Cr₂MnS₆Sr (C2/m, no. 12) / DFT-PBE / maximum local magnetic moment: 2.74 μ_B / magnetization: 0.00 T / min(E<sub>non</sub>-FM) − E<sub>FM</sub>: -27 meV per magnetic atom
Ni<sub>2</sub>FeOsO<sub>6</sub> (R3) / r2SCAN+U / mean atomic volume: 10.2 Å³/atom
FeTaCl<sub>7</sub> (P4<sub>2</sub>/mmc) / r2SCAN+rVV10 / current spin polarization along the optimal direction: 0.0 % / maximal altermagnetic spin-splitting energy: 0.00 eV / average altermagnetic spin splitting: 0.000 eV / energy of the lowest non-altermagnetic order relative to the lowest altermagnetic order: -3.6 meV per magnetic atom
Os3As2P4 (Pmn21) / DFT (r2SCAN) / net magnetization: 0.00 Bohr magnetons per atom